Computed values

At the harmonic transition-state theory on r2SCAN+rVV10//rev-vdW-DF2 level, the elementary step Si(CH3)2(OH)* + * → Si(CH3)(OH)* + CH3* on Mo(110) (remark: the same calculation in rev-vdW-DF2 missed its lab check on barriers) shows a log10 of the rate constant of the forward reaction in s⁻¹ at 200 °C of 7.4, a log10 of the rate constant of the forward reaction in s⁻¹ at 300 °C of 8.3, a log10 of the rate constant of the forward reaction in s⁻¹ at 400 °C of 8.9 and a log10 of the reverse rate constant in s⁻¹ at 300 °C, per site at unit coverages of 4.3.